DFT results

1. Li$_{2}$MoO$_{6}$Te (space group P2$_{1}$/c), single point on the r2SCAN geometry: B3LYP calculated band gap E$_{g}$ 4.63 eV
2. mixed-valence perovskite AuCsCl$_{3}$, after r2SCAN+rVV10 structural relaxation: PBE0 calculated band gap E$_{g}$ 1.55 eV